MgPb3Se4 in P-43m | DFT-LDA (remark: doubtful: the cell is unstable against strain in DFT) | elastic constant C11 41.78 GPa | elastic constant C12 37.82 GPa | elastic constant C44 -10.19 GPa
CoFe₃Mn in #107 | r2SCAN meta-GGA (remark: doubtful) | formation energy -0.04 eV per atom
Y2PbC in P63/mmc | SevenNet-l3i5 (machine-learned potential) | lowest optical phonon at the zone centre (negative if imaginary) 42.02 cm⁻¹
Li₁₄P₂N₆O₃ in #147, -2.4% biaxial strain in the (0001) plane | TPSS (remark: doubtful) | mean electron effective mass 0.68 electron masses
Pb₃Mg₂Se₃S₂ in #44, -0.75% uniaxial strain along [100] | r2SCAN meta-GGA | theoretical smallest direct gap 1.202 eV
ordered Cd₀.₆₂₅Hg₀.₃₇₅Se₀.₇₅Te₀.₂₅ in #160, -0.75% uniaxial strain along [1-100] | MACE-MPA-0 (machine-learned potential) | energy relative to the unstrained cell 0.207 meV/atom | uniaxial stress, positive in tension -0.273 GPa
AlIn₃YN₅ in #44, on the lattice of ScIn3AlN5 | mBJ | hole mass (harmonic mean over directions) 0.776 m_e
AlAu₅NiRu in #25 | r2SCAN meta-GGA | density of states within about 0.2 eV of the Fermi level 0.814 states/eV per atom